Computed values

1. monoclinic Gd2Ni2O5 (#15): r2SCAN magnetization M 0.0 μB per atom